Calculated properties

crystal  space group  case  functional  result
Si2N2O (disilicon dinitride oxide)  -  lattice Si atom given an initial recoil energy, sinoite structure, axes c < b < a, bonded to 3 N and 1 O, 200-atom cell at 0 K, kicked along [-0.32 1 -0.84], 36° from pointing at a bonded neighbour, on a line that passes 1.0 Å from the O atom 3.6 Å ahead  r2SCAN molecular dynamics  max. PKA displacement (E_PKA = 32.6 eV) 3.10 Å; max. PKA displacement (E_PKA = 35.7 eV) 3.18 Å; max. PKA displacement (E_PKA = 42.8 eV) 3.42 Å; max. PKA displacement (E_PKA = 51.4 eV) 3.62 Å; max. PKA displacement (E_PKA = 56.3 eV) 4.38 Å; max. PKA displacement (E_PKA = 61.6 eV) 5.11 Å
BN  F-43m  recoiling N atom, bonded to 4 B, 184-atom cell at 0 K, kicked along [1 0.08 0.09], 55° from pointing at a bonded neighbour, on a line that passes 0.5 Å from the N atom 3.6 Å ahead  r2SCAN molecular dynamics  max. PKA displacement (E_PKA = 11.9 eV) 0.95 Å; max. PKA displacement (E_PKA = 17.2 eV) 1.25 Å; max. PKA displacement (E_PKA = 20.6 eV) 1.48 Å; max. PKA displacement (E_PKA = 24.8 eV) 1.85 Å; max. PKA displacement (E_PKA = 27.1 eV) 2.02 Å; max. PKA displacement (E_PKA = 29.7 eV) 3.20 Å